First-principles data

Compound  Symmetry  Method  Remark  Result
orthorhombic TiTaCu5Pt  Pmm2, No. 25  EAM (force field)  -  shear modulus (VRH average) 34.52 GPa; isotropic Young's modulus in the Voigt–Reuss–Hill (VRH) scheme 94.64 GPa; Hill-averaged Poisson ratio 0.371; longitudinal acoustic velocity (polycrystalline average) 3.833 km/s; polycrystalline transverse sound velocity 1.737 km/s; θD^el 245.2 K
CdZnPbSe4  I-4  PET-OMat-S (machine-learned potential)  -  shear modulus (VRH average) 14.18 GPa; isotropic Young's modulus in the Voigt–Reuss–Hill (VRH) scheme 35.67 GPa; elastic stiffness coefficient c11 35.70 GPa; elastic stiffness coefficient c12 19.81 GPa; elastic stiffness coefficient c13 18.72 GPa; elastic stiffness coefficient c33 34.91 GPa
monoclinic K6H4ClF  C2/m, No. 12  r²SCAN+D3(BJ)  -  atomic volume 22.8 Å3/atom
rhombohedral TiInF6  R-3, No. 148  SevenNet-l3i5 (machine-learned potential)  doubtful: it relaxed to a cell whose proportions differ from the given one's by over 8%  lowest zone-centre optic mode frequency (negative when imaginary) 27.38 cm^-1